DFT results

At the DFT-r2SCAN level, Cu5SnP (P4/mmm) shows a mean Bader charge (Cu) of 0.11 e, a mean Bader charge (Sn) of 0.11 e and a mean Bader charge (P) of -0.68 e.
At the r2SCAN+rVV10 level, Cs2Sb2Se5 (P-1) shows a mean Bader basin volume (Cs) of 38.9 Å³, a mean Bader basin volume (Sb) of 29.2 Å³ and a mean Bader basin volume (Se) of 35.1 Å³.
According to DFT-r2SCAN, CuPdPt2O6 (Cmmm) has a log moment slope with log volume of -0.26 and a hydrostatic bulk modulus of 214 GPa.
At the DFT-r2SCAN level, SmPdSb2 (P4/nmm) shows a states at the Fermi level per eV per atom of its element (Sm 5d) of 0.65, a states at the Fermi level per eV per atom of its element (Pd 4d) of 0.48, a states at the Fermi level per eV per atom of its element (Sb 5s) of 0.031 and a states at the Fermi level per eV per atom of its element (Sb 5p) of 0.53.
According to r2SCAN+U+rVV10, WCl3 (P1) has a nearest neighbours (W–Cl) of 2.33 Å.
At the DFT-r2SCAN level, Sc4AuGaC2 (P-6m2) shows a band centre from the Fermi level (filled shells, Ga 4p) of -1.56 eV, an electrons per atom (filled shells, C 2p) of 3.5 and a band centre from the Fermi level (filled shells, C 2p) of -2.24 eV.
At the r2SCAN with spin–orbit coupling level, potassium thiogallate (KGaS2) (C2/c, no. 15) shows a r2SCAN gap with the coupling of 3.21 eV.
According to r2SCAN+rVV10 shifted to the HSE06 gap, vanadium molybdenum oxide (V2MoO8) (Cm, no. 8) has a refractive index at 589 nm (at 10° from c) of 2.38, a refractive index at 589 nm (along b) of 2.54 and a refractive index at 589 nm (at 10° from a) of 2.63.
According to r2SCAN+rVV10, Cs3Tl2I2Br5 (I4/mmm, no. 139) has a states at Fermi level with spin-orbit coupling of 0.22 per eV per atom.
At the DFT-r2SCAN level, Tm4N2S3 (C2/m, no. 12) shows a volume of 20.1 Å³ per atom.
At the DFT-r2SCAN level, Sc5Nb (Cmmm) shows an elastic constant (C11) of 81.6 GPa, an elastic constant (C12) of 53.7 GPa, an elastic constant (C13) of 56.8 GPa, an elastic constant (C22) of 92.2 GPa, an elastic constant (C23) of 51.9 GPa and an elastic constant (C33) of 81.6 GPa.
According to DFT-HSE06, KNaTeO4 (P2_1/m, no. 11) has a calculated band gap of 4.60 eV.
At the DFT-r2SCAN level, Ca2Pd6BAs (Pmmn, no. 59) shows a plasma frequency of 3.06 eV, a rms Fermi velocity of 4.26 ×10⁵ m/s, a resistivity times mean free path of 24.0 ×10⁻¹⁶ Ω m², a lowest plasma frequency of 2.52 eV, a highest plasma frequency of 3.58 eV and a resistivity times mean free path along best axis of 18.2 ×10⁻¹⁶ Ω m².
At the DFT-r2SCAN level, strontium lanthanum germanide (SrLa2Ge6) (P6/mmm, no. 191) shows an interband ε2 (3 eV) of 9.5 and an interband ε2 (5 eV) of 6.8.
According to r2SCAN shifted to the HSE06 gap, lead titanate (PbTiO3) (R-3c, no. 167) has a refractive index at 589 nm (across c) of 2.76 and a refractive index at 589 nm (along c) of 2.75. In experiments on PbTiO3 (P4mm), the refractive index is 2.5637 (at 1152 nm, in the basal plane, 298 K) and the refractive index is 2.5623 (at 1152 nm, along c, 298 K).
At the r2SCAN+rVV10 level, BaAg2TeSe4 (I222) shows a volume of 28.4 Å³ per atom.
According to DFT-r2SCAN, AgPbSF (P4/nmm, no. 129) has a volume of 19.0 Å³ per atom.
According to DFT-r2SCAN, Sc6As3Se2S (C2/m, no. 12) has an elastic constant (C44) of 85.0 GPa, an elastic constant (C55) of 52.6 GPa, an elastic constant (C66) of 49.9 GPa, an elastic constant (C15) of 16.8 GPa, an elastic constant (C25) of -7.8 GPa and an elastic constant (C35) of -5.5 GPa.
According to r2SCAN+U, Li4CeCu3F12 (Im-3) has a magnetisation of 0.17 T and a spin polarisation at Fermi level of -100 %.
At the r2SCAN+U shifted to the HSE06 gap level, calcium iron fluoride (CaFeF5) (P2_1/c, no. 14) shows an onset of direct absorption at 1 per μm of 5.85 eV, a calculated onset above band gap of 0.75 eV, an onset of direct absorption at 10 per μm of 6.03 eV, a direct absorption at 589 nm of 0.00 per μm and an efficiency of an ideal solar cell 0.5 μm thick by direct absorption of 0.0 %.
At the DFT-r2SCAN level, AgSnAsS4 (Imma, no. 74) shows a quadrupole coupling size (As) of 7.80 MHz and a highest NQR line (As) of 4.00 MHz.
At the DFT-r2SCAN level, barium gallium germanide (Ba3Ga2Ge3) (Cmcm, no. 63) shows a reflectance (450 nm) of 51 %, a reflectance (550 nm) of 48 %, a reflectance (633 nm) of 46 % and a reflectance (650 nm) of 45 %.
At the DFT-r2SCAN level, YbNiIn2 (Cmcm) shows a states at the Fermi level per eV per atom of its element (Yb 5d) of 0.41, a states at the Fermi level per eV per atom of its element (Yb 4f) of 1.64, a states at the Fermi level per eV per atom of its element (Ni 3d) of 0.41, a states at the Fermi level per eV per atom of its element (In 5s) of 0.042 and a states at the Fermi level per eV per atom of its element (In 5p) of 0.39.
At the DFT-r2SCAN level, the Sm-Ru-Sn compound SmRu4Sn6 (I-42m, no. 121) shows an electrons per atom (filled shells, Sm 5d) of 2.1, a band centre from the Fermi level (filled shells, Sm 5d) of -2.20 eV, an electrons per atom (filled shells, Ru 4d) of 7.6, a band centre from the Fermi level (filled shells, Ru 4d) of -1.89 eV, an electrons per atom (filled shells, Sn 5s) of 1.4 and a band centre from the Fermi level (filled shells, Sn 5s) of -7.23 eV.